Computed values

Within r2SCAN+rVV10, monoclinic (P21/c) Hf0.5Zr0.5O2 with Sr on 3.12% of the cation sites and compensating vacancies on 1.56% of the O sites (clamped to the polar phase's (001) plane at -2% biaxial strain, in its own lowest orientation, one quasi-random Zr16Hf15SrO63 cell) is found to have a Z*(Sr), mean of 2.69 e, a Z*(Hf), mean of 5.17 e, a Z*(Zr), mean of 5.24 e and a Z*(O), mean of -2.60 e.

Within r2SCAN+rVV10, monoclinic (P21/c) ZrO2 with Sr on 3.12% of the cation sites and compensating vacancies on 1.56% of the O sites (clamped to the polar phase's (001) plane at -2% biaxial strain, in its own lowest orientation, one quasi-random Zr31SrO63 cell) is found to have a Z*(Sr), mean of 2.71 e, a Z*(Zr), mean of 5.29 e and a Z*(O), mean of -2.64 e.